r2SCAN + SOC gives p-type transport in BiAs3S6 (P2_1/m, no. 11) (remark: The undoped crystal's own electrons and holes change the coefficient by 10 μV/K or more up to 10¹⁹ per cm³ at 900 K, and the second set's often at heavier doping and lower temperature too. Those values hang on the gap, and on giving electrons and holes the same relaxation time. r2SCAN usually makes a gap too narrow. HSE06 gives these bands a gap of 1.26 eV) a S at carrier concentration 1e+18 cm⁻³ and T = 900 K of 88 uV/K, a S at carrier concentration 1e+19 cm⁻³ and T = 900 K of 479 uV/K, a S at carrier concentration 1e+20 cm⁻³ and T = 900 K of 306 uV/K and a S at carrier concentration 1e+21 cm⁻³ and T = 900 K of 128 uV/K.
r2SCAN + SOC predicts that electrons as charge carriers in LaYCu2O2Se2 (P4mm, no. 99) has a S at carrier concentration 1e+18 cm⁻³ and T = 900 K of -562 uV/K, a S at carrier concentration 1e+19 cm⁻³ and T = 900 K of -369 uV/K, a S at carrier concentration 1e+20 cm⁻³ and T = 900 K of -212 uV/K and a S at carrier concentration 1e+21 cm⁻³ and T = 900 K of -124 uV/K.
r2SCAN + SOC predicts that electrons as charge carriers in AlPS4 (P-42c, no. 112) has a S at carrier concentration 1e+18 cm⁻³ and T = 900 K of -680 uV/K, a S at carrier concentration 1e+19 cm⁻³ and T = 900 K of -482 uV/K, a S at carrier concentration 1e+20 cm⁻³ and T = 900 K of -287 uV/K and a S at carrier concentration 1e+21 cm⁻³ and T = 900 K of -116 uV/K.
r2SCAN + SOC gives electrons as charge carriers in alpha-NbO2 (remark: The undoped crystal's own electrons and holes change the coefficient by 10 μV/K or more up to 10¹⁹ per cm³ at 600 K and up to 10²⁰ at 900 K, and the second set's often at heavier doping and lower temperature too. Those values hang on the gap, and on giving electrons and holes the same relaxation time. r2SCAN usually makes a gap too narrow. HSE06 gives these bands a gap of 1.49 eV) a S at carrier concentration 1e+18 cm⁻³ and T = 900 K of -219 uV/K, a S at carrier concentration 1e+19 cm⁻³ and T = 900 K of -278 uV/K, a S at carrier concentration 1e+20 cm⁻³ and T = 900 K of -394 uV/K and a S at carrier concentration 1e+21 cm⁻³ and T = 900 K of -228 uV/K.
HSE06 + SOC predicts that electrons as charge carriers in epsilon-Bi2O3 has a S at carrier concentration 1e+18 cm⁻³ and T = 900 K of -609 uV/K, a S at carrier concentration 1e+19 cm⁻³ and T = 900 K of -412 uV/K, a S at carrier concentration 1e+20 cm⁻³ and T = 900 K of -226 uV/K and a S at carrier concentration 1e+21 cm⁻³ and T = 900 K of -90 uV/K.
r2SCAN + SOC gives holes in Zn2SnO4 (P4122) a S at carrier concentration 1e+18 cm⁻³ and T = 900 K of 882 uV/K, a S at carrier concentration 1e+19 cm⁻³ and T = 900 K of 684 uV/K, a S at carrier concentration 1e+20 cm⁻³ and T = 900 K of 485 uV/K and a S at carrier concentration 1e+21 cm⁻³ and T = 900 K of 287 uV/K.
r2SCAN + SOC gives electrons as charge carriers in ullmannite-type BiIrTe (remark: The undoped crystal's own electrons and holes change the coefficient by 10 μV/K or more up to 10¹⁸ per cm³ at 600 K and up to 10¹⁹ at 900 K, and the second set's often at heavier doping and lower temperature too. Those values hang on the gap, and on giving electrons and holes the same relaxation time. r2SCAN usually makes a gap too narrow. HSE06 gives these bands a gap of 0.86 eV) a S at carrier concentration 1e+18 cm⁻³ and T = 900 K of -7 uV/K, a S at carrier concentration 1e+19 cm⁻³ and T = 900 K of -227 uV/K, a S at carrier concentration 1e+20 cm⁻³ and T = 900 K of -342 uV/K and a S at carrier concentration 1e+21 cm⁻³ and T = 900 K of -173 uV/K.
r2SCAN + SOC gives p-type transport in Ba2HfSnO6 (Fm-3m, no. 225) a S at carrier concentration 1e+18 cm⁻³ and T = 900 K of 846 uV/K, a S at carrier concentration 1e+19 cm⁻³ and T = 900 K of 648 uV/K, a S at carrier concentration 1e+20 cm⁻³ and T = 900 K of 450 uV/K and a S at carrier concentration 1e+21 cm⁻³ and T = 900 K of 252 uV/K.